When the band of the Ge-H stretch of GeH bonded to two Ge and Si (one mode per cell) on (2×1)-reconstructed Si0.5Ge0.5(100) surface with each dimer atom capped by a single H (slab model with a cell area of 1.2 nm²) is calculated with PBEsol (remark: one random arrangement of the alloy), the harmonic frequency ω is 2001 1/cm.

When the band of the Hf-N stretch of N bonded to two C and Hf (mixed with the rock of CH3 bonded to C; 2 modes per cell) at the reacting site after the step O-H* + O-Hf(NEtMe)3* → (O)2Hf(NEtMe)2* + HNEtMe (earlier: Hf(NEtMe)4 binds at O-H and loses NEtMe as HNEtMe) on SiO2 (amorphous, surface OH: 4.1 nm⁻²) (slab model with a cell area of 1.5 nm²) is calculated with r2SCAN+rVV10 (remark: such values missed their lab check in r2SCAN+rVV10; one small patch, and a learned potential made the glass; the product may have lower forms), the harmonic band position averaged over modes with intensities as weights is 583 1/cm and the harmonic band position after H → D exchange is 508 1/cm.

We ran PBEsol on the band of the antisymmetric Si-H stretch of SiH2 bonded to two Ge (one mode per cell) at the reacting site after the step SiH2(g) → SiH2* (at neighbouring atoms of two dimers in one row (bare Ge and bare Ge)) on silicon (001) (clean, 2x1 reconstruction) (slab model with a cell area of 2.4 nm²) (remark: the product may have lower forms) and found that its harmonic frequency ω is 2107 1/cm.

We ran r2SCAN+rVV10 on the band of the Si-Cl stretch of Cl bonded to Si (mixed with the torsion of NH2 bonded to Si; skeletal bend at Si bonded to two C, Cl and N; one mode per cell) at the reacting site after the step N-H* + SiMe3Cl → N-SiMe2Cl* + CH4 on β-Si3N4(0001) with 6.0 NH2 and 6.0 NH per nm² (1.5 nm² cell) (remark: such values missed their lab check in r2SCAN+rVV10; the product may have lower forms; less sure, as it couples to atoms that were held) and found that its harmonic frequency ω is 460 1/cm and its harmonic band position after H → D exchange is 439 1/cm.

We ran RPBE on the P–F complex (P_Ge–F_i) in diamond-cubic Ge (at the measured lattice, charge 0, C3v symmetry, local vibrational mode: the 2nd highest of 2, shared by the defect's F and P) (remark: the cell may be too small) and found that its harmonic mode frequency ω (64-site supercell, Brillouin zone sampled at one point) is 309 1/cm.

When the band of the O-H stretch of OH bonded to two Zn (the lower in wavenumber of 2 such; one mode per cell) on amorphous InGaZnO4 with 6.9 OH per nm² (1.2 nm² cell) is calculated with rev-vdW-DF2 (remark: such values missed their lab check in r2SCAN+rVV10; one small patch, and a learned potential made the glass), the harmonic frequency ω is 3503 1/cm.

We ran PBEsol on the band of the bend of OH bonded to two Al (mixed with the bend of OH bonded to two Al and Hf; the lower in wavenumber of 2 such; one mode per cell) at the reacting site after the step O-H* + HfCl4 → O-HfCl3* + HCl on (0001)-oriented α-Al2O3 with a hydroxylated surface (15.3 bridging OH sites/nm²) (slab model with a cell area of 1.4 nm²) (remark: such values missed their lab check in r2SCAN+rVV10; the product may have lower forms) and found that its harmonic frequency ω is 814 1/cm.

We ran r²SCAN on the N–S complex (N_C–S_C) in 4H-CSi (space group P63mc) (4H polytype, charge +1, Cs symmetry, local vibrational mode: the highest of 2, in a phonon gap) (remark: its lab check passed, but had no case like this) and found that its harmonic frequency ω is 714 1/cm, its harmonic mode frequency ω (96-site supercell, Brillouin zone sampled at one point) is 693 1/cm and its harmonic frequency ω with nitrogen-15 substituted for the defect's nitrogen-14 atom is 701 1/cm.

When the N–N complex (N_i–N_i) in hexagonal GaN (charge +2, Cs symmetry, local vibrational mode: the 2nd highest of 8 found about its light atoms, shared by the defect's N and N) is calculated with r²SCAN (remark: the defect has a further local mode, which wasn't calculated), the harmonic frequency ω is 1324 1/cm, the vibrational frequency in the harmonic approximation with both defect N atoms labeled as ¹⁵N rather than ¹⁴N is 1287 1/cm and the ω_harm (¹⁴N → ¹⁵N at an N 1.34 Å from the defect N) is 1317 1/cm.

We ran r²SCAN on the O–O complex (O_i–O_i) in baddeleyite-type HfO2 (charge +1, at a 3-fold site of O, C1 symmetry, local vibrational mode: the highest of 2) (remark: its lab check passed, but had no case like this) and found that its harmonic frequency ω is 933 1/cm and its harmonic mode frequency ω (¹⁸O/¹⁸O defect instead of ¹⁶O/¹⁶O) is 910 1/cm.

When gaseous CH3 (name: methyl radical) is calculated with ωB97X-D3(BJ), the harmonic vibrational wavenumber (mode 1 of 6, in increasing order) is 524 1/cm, the harmonic vibrational wavenumber (mode 2 of 6, in increasing order) is 1414 1/cm, the harmonic vibrational wavenumber (mode 3 of 6, in increasing order) is 1414 1/cm, the harmonic vibrational wavenumber (mode 4 of 6, in increasing order) is 3134 1/cm, the harmonic vibrational wavenumber (mode 5 of 6, in increasing order) is 3313 1/cm and the harmonic vibrational wavenumber (mode 6 of 6, in increasing order) is 3313 1/cm.

We ran r²SCAN on the Sr–H complex (Sr_Zr–H_i) in baddeleyite (O2Zr) (charge -1, C1 symmetry, local vibrational mode: the 2nd highest of 2, a bend or wag of H across its bond to O) (remark: the structure may be metastable in r2SCAN) and found that its harmonic frequency ω is 1104 1/cm and its ω_harm (¹⁶O→¹⁸O, one O at 0.98 Å from defect H) is 1102 1/cm.

We ran PBEsol at r2SCAN's lattice on the Fe–H complex (Fe_Ga–H_i) in beta-Ga2O3 (space group C2/m) (charge +1, at a 6-fold site of Ga, Cs symmetry, local vibrational mode: the highest of 3, mainly a stretch of O-H) (remark: rough, as the stretch pulls hard on its neighbours) and found that its harmonic frequency ω is 1580 1/cm.

When the band of the umbrella of CH3 bonded to Al and Si (mixed with the umbrella of CH3 bonded to Si; one mode per cell) at the reacting site after the step SiMe3(NMe2) → SiMe3* + NMe2* on bare AlN(10-10) (slab model with a cell area of 0.9 nm²) is calculated with PBEsol (remark: the product may have lower forms), the harmonic frequency ω is 1216 1/cm.

We ran r2SCAN+rVV10 on the band of the symmetric Si-H stretch of SiH3 bonded to Si (one mode per cell) at the reacting site after the step SiH4(g) → SiH3* + H* (at the two atoms of one dimer (bare Si and bare Si)) on clean Si0.75Ge0.25(001)-2×1 (slab model with a cell area of 2.4 nm²) (remark: the product may have lower forms) and found that its harmonic frequency ω is 2188 1/cm, its anharmonic wavenumber estimated from a Morse potential is 2109 1/cm and its harmonic band position after H → D exchange is 1559 1/cm.

When gaseous V(OH)⁺ (quartet, cation of: hydroxovanadium) is calculated with ωB97X-D3(BJ), the harmonic vibrational wavenumber (mode 1 of 3, in increasing order) is 441 1/cm, the harmonic vibrational wavenumber (mode 2 of 3, in increasing order) is 826 1/cm and the harmonic vibrational wavenumber (mode 3 of 3, in increasing order) is 3852 1/cm.